First-principles data

In(101) on TeO2(100) / r2SCAN+rVV10 with HSE06 band edges / electron barrier: 1.63 eV
InP(001)–MgB2 interface / r2SCAN with HSE06 band edges (remark: this method failed its lab check) / electron barrier: 0.08 eV / hole barrier: 1.25 eV
PtSi(001)/Si(001) interface with Co substituted for Pt, incorporated dose: 0.84x10^14 at/cm2 / r²SCAN (remark: the Fermi level reaches a band edge; an idealized interface; this method failed its lab check) / electron barrier: 0.74 eV / hole barrier: 0.04 eV
amorphous Hf0.7In0.3O1.85 on 4H-SiC / r2SCAN with hybrid band edges (remark: a learned potential made the glass; this method failed a lab check: barrier for electrons) / electron barrier: -0.441 eV
ZnO(000-1)–AuZn interface / r2SCAN with HSE06 band edges (remark: this method failed its lab check) / electron barrier: 0.27 eV / hole barrier: 2.23 eV
AlSb(001)–ScAs interface / r2SCAN with HSE06 band edges (remark: this method failed a lab check: a barrier's change between two contacts on one III–V crystal; this method failed a lab check: a barrier's change between two nitrides or other such compounds on Si or Ge) / electron barrier: 0.49 eV / hole barrier: 1.08 eV
Cr(100)–1L-WS2 interface / r2SCAN+rVV10 with HSE06 band edges (remark: the sheet didn't stay whole; this method failed a lab check: a barrier's change between two contacts, against spectra) / electron barrier: 0.922 eV / hole barrier: 1.144 eV
CdTe(001)–Ti2N interface / r2SCAN with HSE06 band edges (remark: this method failed its lab check) / electron barrier: -0.08 eV / hole barrier: 1.33 eV